DFT results

LAK on r²SCAN geometries run on amorphous InGaZnO4 cooled from the melt at 3 K/ps, Zn atom (neighbours O at 1.87, 1.96 and 1.98 Å; nearest metal Ga at 2.78 Å; 1.92 Å from the defect) at an O vacancy (charge +1; the missing O was bonded to 2 In and 1 Zn; nearest metals Zn at 1.9 Å, In at 2.0 Å, In at 2.0 Å, Ga at 3.3 Å and Zn at 3.6 Å) (remark: not checked against measurements; a learned potential made the glass; the isotropic part lacks core polarization; this form is never the stable one in HSE06) finished: isotropic value of the ⁶⁷Zn hyperfine A tensor = 62.5 MHz, principal value of A(⁶⁷Zn) with the smallest magnitude = 55.3 MHz, ⁶⁷Zn hyperfine principal value (intermediate in magnitude) = 59.4 MHz, largest-magnitude principal value of the ⁶⁷Zn hyperfine tensor = 72.8 MHz